Simulation summary

1. Ni3Se2 (01-12) (R32) on a Gd2Ti2O7 (110) (Fd-3m) substrate: r2SCAN+rVV10 with HSE06 band edges (remark: this method failed a lab check: a barrier's change between two metals on one substrate; 4f levels left out) electron barrier 1.64 eV, hole barrier 2.85 eV
2. Al (001) in contact with YOF (0001) (rhombohedral oxyfluoride structure): r2SCAN+rVV10 (remark: this method failed a lab check: a work of adhesion's change between two substrates) work of separation 0.33 J/m², work of adhesion (at most twice the metal's surface energy) 0.33 J/m², contact angle 137 degrees
3. TaMoN on O-terminated diamond(111): r2SCAN with HSE06 band edges (remark: this method failed its lab check) electron barrier 2.80 eV, hole barrier 2.50 eV
4. Ti2AlC (0001) (P6_3/mmc) on a ZnP2 (001) (P4_32_12) substrate: r2SCAN+rVV10 with HSE06 band edges (remark: this method failed a lab check: a barrier's change between two metals on one substrate) electron barrier 0.89 eV, hole barrier 1.23 eV
5. R-3c IrF3(0001) on F-43m BAs(110): r2SCAN+rVV10 with HSE06 band edges valence offset (film less substrate) -0.86 eV, conduction offset (film less substrate) 0.62 eV
6. Ge-for-Al or Ge-for-Ga substitution at the heterointerface of Al0.5Ga0.5As on (001)-oriented GaAs, 0.78×10¹⁴ per cm²: r²SCAN segregation energy (from the interior of GaAs) -0.02 eV, segregation energy (from the interior of Al0.5Ga0.5As) 0.02 eV
7. interface between Mo3Ta and Al2O3: r²SCAN (remark: a learned potential made the glass) work function of the parted electrode 3.958 eV, unrelaxed work of separation 2.399 J/m²
8. LaRu2 on GaN(0001): r2SCAN with HSE06 band edges (remark: this method failed its lab check) electron barrier 0.69 eV, hole barrier 2.47 eV
9. YSe (100) (Fm-3m)/ZnS (110) (F-43m) stack: r2SCAN+rVV10 shortest distance across 2.64 Å, interface dipole -1.62 eV
10. Zr3Al3C5 (0001) (P6_3/mmc)/AlInAs2 (112) (P-4m2) [zincblende (110)] stack: r2SCAN+rVV10 shortest distance across 2.45 Å, interface dipole -2.16 eV
11. Fd-3m HfMo2(100) on Pbca ZnAs(100): r2SCAN+rVV10 (remark: this method failed a lab check: work of separation) work of separation 3.69 J/m²
12. CsO (010) (Immm)/Ga2O3 (0001) (R-3c) stack: r2SCAN+rVV10 work of separation 1.27 J/m², shortest distance across 1.90 Å, interface dipole -1.82 eV
13. FeCo (110) (Pm-3m)/ThSe (100) (Fm-3m) stack: r2SCAN+rVV10 work of separation 2.44 J/m², shortest distance across 2.53 Å, contact potential 2.27 eV
14. YGa6 on Ge(001): r²SCAN interface energy 0.28 J/m²
15. AgScSe2 (0001) (P-3m1)/Ba2ZrS4 (110) (I4/mmm) stack: r2SCAN+rVV10 work of separation 0.70 J/m², shortest distance across 2.48 Å, interface dipole -0.14 eV
16. NbO2 (100) (I4_1/a) on top of BN (110) (F-43m): r2SCAN+rVV10 with HSE06 band edges valence offset (film less substrate) 1.15 eV, conduction offset (film less substrate) -3.13 eV
17. NbAs (103) (I4_1md) on an Ag2SeO4 (111) (Fddd) substrate: r2SCAN+rVV10 with HSE06 band edges (remark: this method failed a lab check: a barrier's change between two metals on one substrate) electron barrier 0.12 eV, hole barrier 1.91 eV
18. TaN (10-11) (P-62m)/TmTl (110) (Pm-3m) stack: r2SCAN+rVV10 work of separation 2.76 J/m², shortest distance across 2.22 Å, contact potential 0.21 eV
19. interface between crystalline V3TaN4 and ZrO2, with 2 interfacial O atoms per nm²: r²SCAN (remark: a learned potential made the glass; this method failed its lab check) effective work function 4.026 eV
20. LuPd (111) (Pm-3m)/As2Te3 (100) (C2/m) stack: r2SCAN+rVV10 (remark: this method failed a lab check: work of separation) work of separation 2.47 J/m²
21. AlGaAs2 (001)/HfOs interface: r2SCAN with HSE06 band edges (remark: this method failed its lab check) electron barrier 0.85 eV, hole barrier 0.89 eV
22. Ti (10-11) (P6_3/mmc) on a ZnSnAs2 (110) (I-42d) substrate: r2SCAN+rVV10 with HSE06 band edges (remark: this method failed a lab check: a barrier's change between two metals on one substrate) electron barrier 0.15 eV, hole barrier 0.50 eV
23. Si0.9La0.1O1.19N0.51/4H-SiC: r2SCAN with hybrid band edges (remark: a learned potential made the glass; this method failed a lab check: barrier for electrons) electron barrier 2.252 eV
24. YCrO3 (100) (Pnma) on top of InP (110) (F-43m): r2SCAN+rVV10 with HSE06 band edges valence offset (film less substrate) -0.90 eV, conduction offset (film less substrate) 2.16 eV